Simulation summary

Task: estimate the PBEsol ΔSCF on r²SCAN+rVV10 geometries result for a surface Hf atom (bonded to 6 O, and to O of the adsorbate; 1.6 Å below the adsorbate-free surface's top heavy atom) beside intact adsorbed SiMe3(OMe) on HfO<sub>2</sub>(-111) (monoclinic, hydroxylated, 2.3 terminal OH nm⁻² + 2.3 bridging OH nm⁻²) (adsorbed at an areal density of 0.76/nm²) (remark: its lab check passed, but had no case like this; at best metastable, as a reacted form is lower; less sure for a transition metal in a compound).
Answer: core-level Hf 4f7/2 binding-energy shift (relative to the substrate's own line) 0.25 eV